DFT results

We ran r²SCAN on C6H4O4N4 in P-1 and found that its electronic part of the relative permittivity at the r²SCAN level is 3.19. When CuSb2 in Pa-3 is calculated with r2SCAN, for the best-conducting or the mean polarisation, the energy of the lowest-lying plasmon mode for the most conducting or the mean polarization is 15.96 eV. When monoclinic NbO(PO4) is calculated with r²SCAN, the static dielectric constant is 25.5. We ran r²SCAN on V2H in C2/m and found that its mean atomic volume is 9.5 Å³/atom. When BaSrNH in R3m is calculated with QSGW with the vertex, the fundamental gap from vertex-corrected quasiparticle self-consistent GW is 3.08 eV and the minimum direct band gap from QSGW with vertex corrections is 3.19 eV. We ran r²SCAN on Pb7O4(BO3)Br3 in C2/c and found that its calculated band gap Eg is 2.31 eV. When YNiGa4 in Cmcm is calculated with r2SCAN, from the Fermi surface, the average Drude plasma frequency is 4.79 eV. When BaHgS2 in Cmc21 is calculated with vdW-DF-cx, the heat of formation is -1.23 eV/atom. We ran r²SCAN on Ni2GaAs in Pmn21 (no spin) and found that its mean atomic volume is 13.4 Å³/atom. When C2H in R-3m is calculated with a fit to the RPA's screening (on r2SCAN's bands), the inverse screening length is 1.51 Å⁻¹. When Ca3MoO6 in P21/c is calculated with HSE06, the calculated direct gap Eg^dir is 4.13 eV, the ρ is 4.06 g/cm³ and the energy above the lowest-energy combination of other phases is 21 meV per atom. When FeOCl-type TiNI is calculated with r2SCAN+D4, the E_exfol is 12.8 meV/Å². When Mg2Pd5CdPb2 in P4mm is calculated with r²SCAN, the net magnetization is 0.00 Bohr magnetons per atom. We ran r²SCAN on Y2AlGe2 in Immm and found that its calculated band gap Eg is 0.00 eV. When BiAuO2 in Cmcm is calculated with G0W0 with spin-orbit coupling, the calculated band gap Eg is 0.98 eV. We ran r²SCAN on Mg3Pd2Hg in P4/mmm and found that its solar absorptivity of a planar surface is 19 %, its plasmonic FOM (−Re ε/Im ε) at 800 nm is 1.51, its power reflection coefficient at 800 nm is 81 % and its light transmittance τv of a layer of thickness 10 nm under daylight illumination is 30 %. When ZnCN2 in P42/mmc (window: 120 400) is calculated with GGA-PBEsol, the position of the strongest Raman peak between 120 and 400 cm⁻¹ is 155 1/cm, the absolute Raman efficiency of the dominant line in the 120–400 cm⁻¹ window is 43.9 10⁻⁹ per cm and steradian, the Raman efficiency summed over all non-longitudinal modes between 120 and 400 cm⁻¹ is 44.5 10⁻⁹ per cm and steradian, the integrated intensity of the strongest Raman peak between 120 and 400 cm⁻¹ relative to the total above 50 cm⁻¹ (LO modes excluded) is 7 % and the frequency of the highest optical mode at q = 0 neglecting LO–TO splitting is 2249 1/cm. When Sc2Mg2HgCd3 in R3m is calculated with GGA-PBEsol, the ρ is 6.93 g/cm³ and the DOS at EF is 0.37 per eV per atom. We ran r²SCAN on PrPd5Al2 in I4/mmm and found that its ρ(300 K) is 11.8 μΩ·cm. When SbIO6 in R3 is calculated with r2SCAN+rVV10, the mean atomic volume is 13.8 Å³/atom. We ran r2SCAN+rVV10 on Ba2CaI3Br3 in P-62m (remark: without LO-TO splitting) and found that its maximum zone-center phonon frequency (no LO-TO splitting) is 134 1/cm. When sodium on the calcium site in Ca2ZnN2 in I4/mmm is calculated with the study of a defect (r2SCAN+rVV10, against HSE06's band edges), the energy of formation of the defect with the Fermi energy at the gap centre, in the growth limit that favours it is 1.39 eV. We ran r²SCAN on Ba3AsN in P63/m and found that its ion-clamped dielectric constant is 8.74. We ran r2SCAN+rVV10 on ZrNBr in I-4m2 and found that its min. optical phonon freq. is 26 1/cm and its wavenumber of the highest vibrational mode at the Brillouin zone center with TO–LO splitting is 678 1/cm.